DFT results

| Compound | Symmetry | System | Method | Remark | Result | lab value |
|---|---|---|---|---|---|---|
| TiO2(B) | - | +1.5% biaxial strain in the (001) plane | LDA | doubtful | hole effective mass mh* harmonically averaged over directions 4.132 m0 | unstrained TiO2 (anatase, I41/amd): hole mass 0.8 m_e (298 K) |
| cubic perovskite LaAlO3 | - | +0.8% biaxial strain in the (001) plane | PBE | doubtful | hole effective mass mh* harmonically averaged over directions 0.919 m0 | - |
| monoclinic Y3Sc2In3N8 | Cm | - | r²SCAN | - | hole effective mass mh* harmonically averaged over directions 0.558 m0 | - |
| hexagonal BN | P63/mmc | +1.2% biaxial strain in the (0001) plane | PBEsol | doubtful | hole effective mass mh* harmonically averaged over directions 1.129 m0 | - |
| rhombohedral Li2BiVO6 | R3 | on the lattice of Li2BiNbO6 | PBE | doubtful | hole effective mass mh* harmonically averaged over directions 2.135 m0 | - |
| orthorhombic HgZn3S2Se2 | Amm2 | +2% biaxial strain in the (010) plane, other dimensions held | WC | - | hole effective mass mh* harmonically averaged over directions 0.191 m0; E_strain 7.907 meV per atom; mean in-plane stress (negative in compression) 2.677 GPa | - |
| orthorhombic ordered Ta1.5Nb0.5O5 | Amm2 | -1.2% biaxial strain in the (001) plane | PBE | doubtful | hole effective mass mh* harmonically averaged over directions 5.855 m0 | - |
| orthorhombic SnPbHf2O6 | Amm2 | -1% biaxial strain in the (010) plane | GLLB-SC | - | hole effective mass mh* harmonically averaged over directions 0.666 m0 | - |
| YLuAl2O6 | I-42m | - | AM05 | - | hole effective mass mh* harmonically averaged over directions 1.006 m0 | - |
| orthorhombic ordered AlAs0.6Sb0.4 | Imm2 | - | PBE | - | hole effective mass mh* harmonically averaged over directions 0.313 m0 | - |
| triclinic RbCdGeAs2 | P-1 | -3.6% uniaxial strain along [100] | PBE | - | hole effective mass mh* harmonically averaged over directions 0.809 m0; E_strain 2.873 meV per atom; uniaxial stress (+ tensile, − compressive) -0.860 GPa | - |
| rhombohedral LiBiTi2O6 | R3 | - | GLLB-SC | - | hole effective mass mh* harmonically averaged over directions 2.171 m0 | - |
| orthorhombic Mg2Zn2S3Se | Amm2 | - | PW91 | - | hole effective mass mh* harmonically averaged over directions 0.505 m0 | - |
| orthorhombic Al2O3 | Pnnm | at 8 GPa | PBE | doubtful | hole effective mass mh* harmonically averaged over directions 2.358 m0 | - |
| rhombohedral ordered Cs0.5Na0.5F | R-3m | +1% biaxial strain in the (0001) plane | PBE | doubtful | hole effective mass mh* harmonically averaged over directions 2.304 m0 | - |
| trigonal Ge3N4 | P31c | -0.75% uniaxial strain along [1-100] | PBEsol | doubtful | hole effective mass mh* harmonically averaged over directions 1.367 m0 | - |